Computed values

formula; symmetry; system; functional; remark; result
reduced-density amorphous InGaZnO4 (ρ = 5.24 g cm⁻³); -; In atom (bonded to 5 O at 2.03 to 2.29 Å), defect-free, melt-quenched sample 7; HSE06 on r²SCAN geometries; "such values missed their lab check, which had only other elements; a learned potential made the glass"; C_Q (e²qQ/h) of ¹¹⁵In -140 MHz
pristine TiN(100); -; "reaction [C2H6N]* + Ru(EtCp)2 → EtCp* + [C2H6N]Ru(EtCp) (Ru(EtCp)2 = bis(ethylcyclopentadienyl)ruthenium) at a full inhibitor layer of bis(dimethylamino)dimethylsilane (bound by SiMe2(NMe2)2 → SiC4H12N* + C2H6N*; 1.1 per nm²), 1.78 nm² supercell, gas pressure 10 Pa"; transition-state theory on r²SCAN+rVV10; "not checked against measurements; from a constrained structure, not a true saddle; with estimated vibrations"; "log10 of the pre-exponential factor for the reaction from the adsorbed state in s⁻¹ at 250 °C 13.5; decadic logarithm of the rate coefficient in s⁻¹ for reaction out of the adsorbed state at 250 °C -24.4"
HfO2; Pca21; Al on Hf's site next to F on O's site, in its lowest form at each charge; DD-r²SCAN; not checked against measurements; "defect relaxation volume for q = 0 -2.1 Å³; slope of the defect formation energy versus biaxial strain in the (001) plane (tensile positive) for charge state 0 49 meV/%; strain coefficient of the formation energy for uniaxial stress along [100], tension positive, charge state q = 0 -22 meV/%"
Cu2O(100) with 5.6 bridging OH/nm² (model of native copper oxide); -; reaction Ru(acac)2(CO)2 → Ru(acac)(CO)2* + acac* (Ru(acac)2(CO)2 = bis(acetylacetonato)dicarbonylruthenium), 1.43 nm² supercell, gas pressure 10 Pa; transition-state theory on optB88-vdW//r²SCAN+rVV10; "r2SCAN+rVV10 missed its lab check on sticking probabilities; a lower path may exist; with estimated vibrations"; decadic logarithm of the rate coefficient in s⁻¹ for reaction out of the adsorbed state at 250 °C 1.0
SiO2/Si0.75Ge0.25(001) system with the in-plane lattice parameter fixed to that of Si; -; "Si atom (bonded to 1 H at 1.46 Å, 1 O at 1.64 Å and 2 Si at 2.33 to 2.35 Å; 0.7 Å into the Si0.75Ge0.25 from the interface) in a stack"; HSE06 ΔSCF; "atoms' shifts narrowly missed their lab check; one small model of the interface; the alloy is an ordered stand-in; the frozen core made Si's shifts 12% too large in test molecules"; ΔE_B(Si 2p) referenced to the average line position inside the Si0.75Ge0.25 0.91 eV
β-Si3N4; P63/m; C on Si's site next to Ti on Si's site, charge +1, C1 symmetry, local vibrational mode: the 2nd highest of 2; PBEsol at r²SCAN's lattice; -; wave number within the harmonic approximation 1274 cm-1
the reaction SiBr2Cl* → SiBrCl* + Br* on Si-terminated hexagonal MoSi2(10-11); -; -; RPBE//rev-vdW-DF2; "not checked against measurements; the surface itself rearranges"; ΔE_rxn (species adsorbed separately) -0.89 eV
palladium monosilicide; Pnma; 0.2 at.% Pd-rich; PBEsol + dilute-defect thermodynamics; "the same calculation in r2SCAN missed its lab check on diffusion in compounds; a lower path may exist"; "c-axis effective activation energy for diffusion mediated by Pd vacancies at 300 °C, E_f + E_m 4.14 eV; Q_eff ∥ c (300 °C, Pd antisite-vacancy pair, formation + migration) 1.50 eV; Q_eff ∥ c (300 °C, Si antisite-vacancy pair, formation + migration) 7.09 eV; effective diffusion activation energy parallel to c at 300 °C, divacancy mechanism, including formation and migration terms 2.62 eV"
the reaction AlH2I* → AlH2* + I* on Al-terminated Al3Ti(110); -; -; harmonic transition-state theory on r²SCAN+rVV10//rev-vdW-DF2; the same calculation in rev-vdW-DF2 missed its lab check on barriers; "log10(k_f/s⁻¹) at 200 °C 10.3; log10(k_f/s⁻¹) at 300 °C 10.7; log10(k_f/s⁻¹) at 400 °C 11.0; log10 of the backward rate constant in site⁻¹ s⁻¹ at 300 °C and unit coverages 11.8; log10 of the probability of reaction per surface impingement from the gas at 300 °C 0.0"
4H-silicon carbide; P63mc; P_Si-F_C associate, 4H polytype, charge 0, C1 symmetry, local vibrational mode: the only one, mostly of atoms other than the defect's F and P, in a phonon gap; r2SCAN; its lab check passed, but had no case like this; isotopic shift Δω in the harmonic approximation (¹³C relative to ¹²C at a site 1.89 Å from the P of the defect) -19.1 cm-1
gas-phase dissociative electron attachment e⁻ + TaMe5 → TaMe4⁻ + CH3; -; -; CCSD(T)//ωB97X-D3(BJ); not checked against measurements; thermodynamic energy threshold E_thr at 0 K 2.17 eV
vacuum-separated Hf0.5Zr0.5O2 (111) slab containing 5 cation planes and constructed from the non-centrosymmetric orthorhombic structure (space group Pca2_1); -; polar axis c, Hf and Zr in alternate planes, at -3% biaxial strain, bare, faces named by its polarization as cut; one-shot HSE06 on r²SCAN+rVV10 orbitals and geometries; not checked against measurements; bulk energy change from the unstrained monoclinic (P21/c) phase to the parent crystal at the slab's strain 147.9 meV per cation